DFT results

an isolated pair of neutral Br and Ag atoms, lowest electronic state found, relative to the separate atoms / scalar-relativistic ωB97M-V (remark: not checked against measurements) / interaction energy (2.2 Å apart) -2.714 eV
*CoI2 → *CoI + *I on the Co/Si-terminated CoSi(100) facet / RPBE//rev-vdW-DF2 / activation barrier from the adsorbed reactant 0.56 eV
amorphous SiO2 with 4.1 OH per nm², reaction O-H* + WF6 → O-WF5* + HF, 1.45 nm² cell, gas at 10 Pa / transition-state theory on optB88-vdW//r2SCAN+rVV10 (remark: r2SCAN+rVV10 missed its lab check on sticking probabilities; one patch of a glass that a learned potential made; the slab has a lower form) / log10 of the net rate per site in s⁻¹, ignoring competing reactions (150 °C) -2.4 / log10 of the net rate per site in s⁻¹, ignoring competing reactions (250 °C) -2.2 / log10 of the net rate per site in s⁻¹, ignoring competing reactions (350 °C) -2.0 / log10 of the net rate per site in s⁻¹, ignoring competing reactions (450 °C) -1.9
the reaction Co(cyclo[C(CHCH3)CHCHCHCH])* → Co* + cyclo[C(CHCH3)CHCHCHCH]* on Al/Co-terminated CoAl(110) / RPBE//rev-vdW-DF2 (remark: this method puts whole depositions too far uphill; the program warned about an electronic state; may include the slab's own magnetism) / reaction energy (each species adsorbed separately) 0.46 eV